DFT-PBEsol gives Au substituting for Cu in Ba2IrCu in R3m (1 in 7) an electronic DOS in a window of about ±0.4 eV centered on the Fermi energy of 0.678 states/eV per atom.
DFT-PBEsol gives W2Mo2Co in #8 a computed band-gap energy of 0.0 eV.
v2-sregTM predicts that Al substituting for Ge (site 3 of 3) in Ge3Bi2Te6 in #1 (1 in every 9 substituted) has an electronic DOS in a window of about ±0.4 eV centered on the Fermi energy of 0.205 states/eV per atom.
r²SCAN+SOC predicts that As substituting for Pt in CaF2-type PtAl2 (1 in every 16 substituted) (remark: doubtful) has a substitutional energy of 1.4 eV.